At the r²SCAN level, Al₃Ge₄Pt₄ in R-3m, rhombohedral shows a density of 10.23 g/cm³, an energy above competing phases of 58 meV/atom, a cohesive energy of 5.09 eV/atom and a states at Fermi level of 0.20 per eV per atom.
At the HSE06 level, K₂O₉Os₂ in P2₁, monoclinic shows a calculated band gap of 2.7 eV.
According to r²SCAN, TiIrGe in Pnma has a volume of 15 Å³/atom.
At the r²SCAN level, P₂Ra₂S₆ in P2₁/c, monoclinic shows a net magnetic moment of 0.0 μB/atom.
At the r²SCAN level, PtSc16Si15O56 in R-3m shows a net magnetic moment of 0.0 μB/atom.
According to r2SCAN+rVV10, Ba₂F₂PdS₂ in Cmcm, orthorhombic has a net magnetic moment of 0.0 μB/atom.
According to r²SCAN, Au₂N₄Zr₅ in R-3m, rhombohedral has a volume of 14 Å³/atom.
At the r²SCAN level, He in an interstitial position in KN₂Nb in P3₁21, trigonal shows a binding energy of one added He atom of -0.37 eV, a volume that one added He atom takes up of 2.8 Å³ and a change of the cell's net moment with one He atom added of 0.00 μB.